First-principles data

According to MACE-MPA-0 (machine-learned potential), Hf3InO in Cmcm (remark: without LO-TO splitting) has a highest zone-center phonon of 320 cm-1.
According to GGA-PBEsol, Ca2SbTaO6 in R-3 (at 6 GPa) (remark: without LO-TO splitting) has a highest zone-center phonon of 760 cm-1.
At the GGA-PBEsol level, SrCuS2 in P4/mmm (remark: without LO-TO splitting) shows a highest zone-center phonon of 313 cm-1.
At the GGA-PBEsol level, MgZnLa2In2 in Immm (remark: without LO-TO splitting) shows a highest zone-center phonon of 239 cm-1.
According to GGA-PBEsol, LiBa2AgP2 in P-6m2 (remark: without LO-TO splitting) has a highest zone-center phonon of 370 cm-1.
At the r²SCAN level, CaIrFeP2 in I-4m2 (remark: without LO-TO splitting) shows a highest zone-center phonon of 401 cm-1.
According to PET-OMat-S (machine-learned potential), AgNi6Au in P4/mmm (remark: without LO-TO splitting) has a highest zone-center phonon of 253 cm-1.
According to rigid-ion Morse (force field), NiCr2SnO6 in R3 (remark: without LO-TO splitting) has a highest zone-center phonon of 805 cm-1.
At the GGA-PBEsol level, CoMn2VO6 in R3 (remark: doubtful; without LO-TO splitting) shows a highest zone-center phonon of 591 cm-1.
According to GGA-PBEsol, AlAu3O6 in P-1 (remark: doubtful: it relaxed to a cell whose proportions differ from the given one's by over 8%; without LO-TO splitting) has a highest zone-center phonon of 774 cm-1.
According to PET-MAD-S 1.6 (machine-learned potential), Ga5AlN2Sb4 in P3m1 (remark: without LO-TO splitting) has a highest zone-center phonon of 633 cm-1.
At the vdW-DF2 level, RbTlHg2Sb2 in P-3m1 (remark: without LO-TO splitting) shows a highest zone-center phonon of 99 cm-1.